Calculated properties

With r2SCAN+rVV10, we obtain for NbCl5 adsorbed on bare Co(0001) (coverage 1.19 per nm², intact) (remark: this method missed its lab check) an adsorption energy (negative if bound) of -3.65 eV.
With r2SCAN ΔSCF on r2SCAN+rVV10 geometries, we obtain for a C atom (in C8H24N4Ta; bonded to 3 H and N; one of 8 alike) of reacted Ta(NMe2)5 (split into C8H24N4Ta (on Al and Ru), C2H5N (on Al and Ru) and H (on Ru)) on pristine RuAl (110) facet (coverage 1.00 per nm²) (remark: its lab check passed, but had no case like this; other products may be lower) a core-level C 1s binding energy (from the Fermi level, calibrated to one measured line) of 285.51 eV.
Calculations on the gas-phase ion-pair formation e⁻ + Zn(acac)2 → Zn(acac)⁺ + acac⁻ + e⁻ (acac: acetylacetonato) with PBE0-D3(BJ)//ωB97X-D3(BJ) (remark: not checked against measurements) yield a thermochemical threshold energy at 0 K of 8.32 eV.
With r2SCAN-D4//ωB97X-D3(BJ), we obtain for the gas-phase reaction HCl + Si(NH2)4 → NH3 + SiCl(NH2)3 (second reactant: a molecular model of an amino group; surface modeled: silicon nitride) (remark: not checked against measurements) a reaction enthalpy at 298 K of -43.3 kJ/mol.
With hybrid DFT (HSE06), we obtain for m-phase ZrO2 (P21/c) containing lanthanum at 12.5% and niobium at 12.5% of all cations (stress-free, one quasi-random Zr24La4Nb4O64 cell) (remark: not checked against measurements) a shortest edge of the pseudocubic cell of 5.207 Å, a middle edge of the pseudocubic cell of 5.226 Å and a longest edge of the pseudocubic cell of 5.426 Å.
With ωB97M-V//PBE0-D3(BJ), we obtain for the gas-phase reaction BH2(OiPr) → BH + iPrOH (remark: not checked against measurements; the saddle lies below the separated products) an activation enthalpy at 298 K (one step) of 453.4 kJ/mol, a Gibbs energy of activation at 298 K and 1 bar (one step) of 450 kJ/mol, a Gibbs energy of activation at 500 K and 1 bar (one step) of 447 kJ/mol and a Gibbs energy of activation at 700 K and 1 bar (one step) of 444 kJ/mol.
Calculations on an epitaxial Mo film lattice-matched in plane to single-layer MoS2 with r2SCAN+rVV10 yield a lower principal misfit strain (positive if stretched) (against its own bcc (110)) of 0.9 %, a higher principal misfit strain (positive if stretched) (against its own bcc (110)) of 23.6 % and a biaxial misfit strain (positive if stretched) (against fcc (111) at the same volume per atom) of 13.3 %.
Calculations on a substitutional P impurity at the O site (P_O) in monoclinic hafnium dioxide (space group P2_1/c) (on the O site with 3 Hf neighbours at a mean 2.08 Å, net spin 1 μB at charge +2 and 0 μB at charge +1, in a metastable form at charge +1) with HSE06 + one-dimensional multiphonon theory (remark: it has rearranged away from the named sites; one charge is never the lowest (negative U); other routes probably dominate; such values missed their lab check badly, and real capture can be far faster) yield a direct multiphonon capture cross-section at 300 K (electron capture at charge +2) of 1.3e-24 cm², a direct multiphonon capture cross-section at 450 K (electron capture at charge +2) of 2.6e-23 cm² and a direct multiphonon capture coefficient at 300 K (electron capture at charge +2) of 1.2e-17 cm³/s.
Calculations on the gas-phase reaction ZrCl3 → ZrCl2 + Cl with RPBE//PBE0-D3(BJ) (remark: not checked against measurements; a ground state's spin is unsure) yield a reaction enthalpy at 298 K of 491.5 kJ/mol.
With DD-RSH-CAM, we obtain for a substitutional Sb impurity at the Zn site (Sb_Zn) in zinc-blende ZnSe a distance from the Sb atom to its nearest neighbour, Se (charge +3) of 2.52 Å, a displacement of the Sb atom from the lattice site (charge +3) of 0.04 Å, a distance from the Sb atom to its nearest neighbour, Se (charge +2) of 2.60 Å, a displacement of the Sb atom from the lattice site (charge +2) of 0.03 Å, a distance from the Sb atom to its nearest neighbour, Se (charge +1) of 2.65 Å and a displacement of the Sb atom from the lattice site (charge +1) of 0.33 Å.
With r2SCAN-D4//ωB97X-D3(BJ), we obtain for the gas-phase EI fragmentation pathway WCl(OH) + e⁻ → W(OH) + Cl⁺ + 2e⁻ (remark: not checked against measurements; a ground state's spin is unsure) a thermochemical threshold energy at 0 K of 17.89 eV.
Calculations on the band of the C-C stretch of CH bonded to two C and Hf (mixed with the skeletal bend at Hf bonded to five C and three N; the lower in wavenumber of 2 such; one mode per cell) at the reacting site after the step N-H* + HfCp(NMe2)3 → N-Hf(C5H5)(NMe2)2* + HNMe2 on β-Si3N4(0001) with 6.0 NH2 and 6.0 NH per nm² (1.5 nm² cell) with r2SCAN+rVV10 (remark: not checked against measurements; the product may have lower forms) yield an infrared intensity (per cell, field normal to the surface) of 0.5 km/mol.
With PBEsol ΔSCF on r2SCAN geometries, we obtain for a Zr atom (bonded to 7 O at 1.99 to 2.79 Å; bonded to the added O; 3.6 Å into the amorphous ZrO2 from the electrode's outer plane) at interstitial O (1.7 Å into the amorphous ZrO2 from the electrode's outer plane) in a stack of amorphous ZrO2 sandwiched between TiN(001) electrodes with 5.2 additional O atoms/nm² (remark: atoms' shifts narrowly missed their lab check; one small model of the interface; includes a wider rearrangement of the stack; atoms move off their sites; the oxide's binding energies are probably too high) a difference of the Zr 3d binding energy from that of gaseous ZrF4 (the solid's counted from the Fermi level, and the gas's from the vacuum level) of -9.62 eV.
With PBEsol on r2SCAN+rVV10 geometries, we obtain for a protonic defect bonded to O at the (100) 180° domain wall of ferroelectric orthorhombic HfO2 (space group Pca2₁) (with the tetragonal pattern kept and the polar layers in register, charge +1, defect at (0.25, 0.75, 0.25) of the non-polar parent's cell, 3-fold O site, one defect per 51 Å² of wall, wall moving with oxygen staying in its cation tetrahedron) (remark: not checked against measurements; the fixed cell favours places midway through a step; depends on the cell's width; a lower path may be missing; uncorrected for its images' field, which can attract the wall) a barrier for the wall to step through the defect (easier direction) of 0.546 eV, a barrier for the wall to step through the defect (harder direction) of 0.591 eV, a highest overall climb for the wall to pass the defect (easier direction) of 0.600 eV and a highest overall climb for the wall to pass the defect (harder direction) of 0.614 eV.
With PBE0-D3(BJ)/SMD//B3LYP-D4, we obtain for the aqueous cleavage of the Si-O bond of Si(OSiH3)2(OCH3)-OSiH3 (a cluster model of SiO2) by HF with H3O⁺ (3 further explicit waters, etchant at 1 mol/L, its parts already together, associative path) (remark: this method missed its lab check; the change with temperature is unreliable) a log10 of the Eyring rate per bond in s⁻¹ (80 °C, 1 mol/L of preassociated etchant) of 0.8.
Calculations on the reaction Si-OH + H2 → Si-H + H2O of one molecule with one Si-OH bond in amorphous SiO2 with one OH group to six Si (modelled as Si36O75H6) (at one 1.61 Å bond picked as typical, with the attacked Si bonded to 4 O, and the leaving O to 1 H and 1 Si at an angle of 127° to the bond, with the molecule beside it, before it reacts) with r2SCAN+rVV10 (remark: the glass is a bond-switching model) yield a distance from the attacked Si to the leaving O of 1.61 Å, a distance from the attacked Si to the molecule's attacking H of 3.98 Å, a distance from the molecule's attacking H to the transferred H of 0.75 Å and a distance from the leaving O to the transferred H of 3.32 Å.